Calculated properties

r2SCAN meta-GGA predicts that Nb6GaSn [Pm-3, no. 200] (remark: the magnetic order is undecided) has a magnetic moment of 0.21 μ_B/atom.

HSE06+D3 gives CdZn2Se3 [Cc, no. 9] a theoretical minimum vertical gap between the valence and conduction bands of 2.13 eV, a theoretical SOC-corrected band gap of 2.00 eV, a volumetric mass density of 5.56 g cm⁻³ and a formation energy ΔEcp relative to the most competing phases of 6 meV/atom.

the study of adsorption in HSE06 (starting from r2SCAN's structures) gives the (010) facet of Ga5As3Te3 [Cm, no. 8] (slab: large) an adsorption energy E_ads of CO calculated with the HSE06 hybrid functional of -0.15 eV.

HSE06 hybrid DFT gives AgInGeSe4 [I-4, no. 82] an average volume per atom of 26.9 Å^3/atom.

r2SCAN meta-GGA predicts that Ca2PtIrO6 [P2_1/c, no. 14] has a bulk modulus K of 184 GPa.

r2SCAN meta-GGA predicts that RbBiO2 [C2/c, no. 15] has a formation energy from the elements of -1.47 eV per atom.

r2SCAN+rVV10 predicts that (SF3)(BF4) [Pnma, no. 62] has a magnetic moment of 0.00 μ_B/atom.

r2SCAN meta-GGA predicts that BaAgSF [P4/nmm] has a volumetric mass density of 5.83 g cm⁻³, a formation energy ΔEcp relative to the most competing phases of -31 meV/atom and a cohesive energy Ec of 4.46 eV per atom.

r2SCAN meta-GGA predicts that Gd8Al7SbO24 [P-1, no. 2] has an average volume per atom of 11.0 Å^3/atom.

r2SCAN meta-GGA gives Cr4GeS8 [F-43m, no. 216] a volumetric mass density of 3.71 g cm⁻³, a formation energy ΔEcp relative to the most competing phases of 19 meV/atom and a cohesive energy Ec of 4.07 eV per atom.

r2SCAN meta-GGA predicts that Ni2Os [Immm] has a shear modulus of elasticity of 117 GPa and a Young's modulus E of 309 GPa.

r2SCAN+U, scaled to measurement predicts that MgS [F-43m] has a Mn²⁺ luminescence energy from r2SCAN+U of 2.39 eV.

DD-r2SCANH with spin-orbit coupling predicts that CsSbCl4 [P2/c, no. 13] has a smallest vertical gap relative to the band gap Eg, both from DD-r2SCANH of 0.09 eV.

r2SCAN meta-GGA predicts that La5V3O7S6 [Pmmn, no. 59] has an average volume per atom of 16.7 Å^3/atom.

r2SCAN meta-GGA predicts that the (111) facet of Th5Si4 [P4_12_12, no. 92] has a surface formation energy of 1.35 J/m2.

r2SCAN+rVV10 gives alpha-P4S7 an average volume per atom of 23.8 Å^3/atom.

DFT-LDA gives the (10-17) facet of Sc4HfN4 [R-3m, no. 166] an electron work function of 2.95 eV.

HSE06, as a correction to r2SCAN+rVV10 predicts that the (010) surface of HgCd2S3 [Cc] has an IP (HSE06, most stable facet) of 6.53 eV and an electron affinity (EA) from the HSE06 hybrid functional of 4.96 eV.

RPBE gives the (100) facet of antiperovskite Ti3InN an adsorption energy of atomic hydrogen at the GGA-RPBE level of -0.52 eV.

r2SCAN+rVV10 predicts that Ag2CdGeS4 [Pmn2_1, no. 31] has an energy of the next band above the CBM at the same k-point, relative to the CBM of 1.23 eV, a minimum splitting between the top two valence bands near the VBM of 0.01 eV, a hole effective mass in the lightest direction of 0.39 mₑ, an effective hole mass mh* along the direction of largest mass of 2.26 mₑ, a magnitude of the exchange splitting of the valence band edge of 0.00 eV and a vertical energy spacing from the valence band edge to the next band below of 0.05 eV.

r2SCAN meta-GGA gives the (31-1) facet of Ni3Cu4Zn [C2/m, no. 12] (remark: on (31−1), next to Cu and Ni) a r2SCAN final-state (FS) energy of H2 split into neighbouring adsorbates of -1.24 eV.

the study of a defect (r2SCAN, against HSE06's band edges) gives an interstitial silver atom (Ag_{i}) in chalcopyrite CdGeAs2 a defect formation enthalpy at mid-gap EF under the growth conditions most favourable to the defect of 1.18 eV and an interstitial E_f at EF = Eg/2 (elemental chemical potential) of 1.18 eV.

r2SCAN meta-GGA predicts that Co2AlSi2 [P-3m1] has a magnetic moment of 0.00 μ_B/atom.

r2SCAN meta-GGA gives PdIn6Sn2 [Amm2, no. 38] a volumetric mass density of 7.65 g cm⁻³, a cohesive energy Ec of 2.90 eV per atom and a DOS at the Fermi level of 0.43 per eV per atom.

r2SCAN meta-GGA gives Zn5TeSe4 [I-4m2] a magnetic moment of 0.00 μ_B/atom.

r2SCAN (on a learned potential's structures, which DFT didn't relax again where its forces were small, with any size correction from that potential's own relaxations) gives orthorhombic Bi2SiO5 [Cmc2_1, no. 36] (remark: here with no correction for the supercell's size) an interstitial Cu migration barrier along the lowest-energy path of 0.181 eV.

r2SCAN meta-GGA gives GdCuSi [P6_3/mmc, no. 194] (remark: the magnetic order is undecided) a magnetic moment of 2.38 μ_B/atom. When GdCuSi (AlB2 type, P6/mmm) is measured, the saturation moment per atom is 2.3 μB.

r2SCAN+rVV10 predicts that BaAuGa [P2_13, no. 198] has a bulk modulus K of 55 GPa.

HSE06 hybrid DFT gives HgBeTe2 [I-42d] a theoretical minimum vertical gap between the valence and conduction bands of 1.91 eV.

r2SCAN meta-GGA gives Sr3Ni2Ga3 [Cmcm, no. 63] a magnetic moment of 0.00 μ_B/atom.

r2SCAN meta-GGA predicts that the (110) facet of ThSbSe [P4/nmm, no. 129] has a surface formation energy of 0.64 J/m2.

r2SCAN meta-GGA gives the (111) surface of GdPd3 [Pm-3m] an electron work function of 3.95 eV.